Computed values

| formula | symmetry | system | theory | remark | result |
|---|---|---|---|---|---|
| Ge2PbSi5 | R3m, no. 160 | - | r²SCAN+SOC | - | average DOS within approximately ±0.2 eV of the Fermi level 0.088 states/eV per atom |
| As2SSc3 | P-3m1, no. 164 | biaxial ε∥ = +2.4%, (0001) plane | DFT-PBEsol | - | average DOS within approximately ±0.2 eV of the Fermi level 0.316 states/eV per atom; strain energy Es 11.14 meV atom⁻¹; mean biaxial stress (tension positive) 3.817 GPa |
| GaMgPd2 | P4/mmm, no. 123 | - | vdW-DF-cx | - | average DOS within approximately ±0.2 eV of the Fermi level 0.410 states/eV per atom; Fermi velocity averaged over the Fermi surface 7.064 10⁵ m/s |
| Pt2Ge | I4/mmm | - | DFT (r2SCAN) | - | average DOS within approximately ±0.2 eV of the Fermi level 0.254 states/eV per atom; Fermi velocity averaged over the Fermi surface 10.85 10⁵ m/s |
| AuCuPt2 | P4mm, no. 99 | - | DFT (r2SCAN) | doubtful: the average over energy may be far from the value at the Fermi level itself, and can even change the other way | average DOS within approximately ±0.2 eV of the Fermi level 0.795 states/eV per atom; Fermi velocity averaged over the Fermi surface 4.436 10⁵ m/s |
| NPtTa3 | Pmmm, no. 47 | - | MS-PBEl | - | average DOS within approximately ±0.2 eV of the Fermi level 0.644 states/eV per atom |
| N4ScTi3 | Cmmm, no. 65 | - | rVV10 | - | average DOS within approximately ±0.2 eV of the Fermi level 0.413 states/eV per atom |
| IrMo2Rh | P4/mmm, no. 123 | biaxial ε∥ = +1.6%, (001) plane | optB88-vdW | - | average DOS within approximately ±0.2 eV of the Fermi level 0.559 states/eV per atom; Fermi velocity averaged over the Fermi surface 6.565 10⁵ m/s; strain energy Es 11.02 meV atom⁻¹; mean biaxial stress (tension positive) 7.478 GPa |